Simulation summary

According to PBEsol, the (11-20) face of ordered Ga0.75Al0.25As (space group R3m, no. 160) (4.0 Å film) has a computed smallest direct gap of 1.760 eV. When Ga0.75Al0.25As (alloy, F-43m) is measured, the band gap is 1.81 eV (film, 300 K, direct, reflectivity).
According to PBE, a neutral Hg vacancy in Hg3Li (space group P63/mmc) (24-atom cell) has a mean outward shift of the defect site's first shell of neighbours of -0.094 Å and a largest shift of a host atom of 0.343 Å.
At the PBEsol level, the (11-20) surface of Y2ScInN4 (space group R3m) (6.7 Å film) shows a surface energy of 2.03 J/m2.
According to PBEsol, a neutral O vacancy in MnO (space group R-3m) (28-atom cell, O-rich) has a formation energy of 4.13 eV.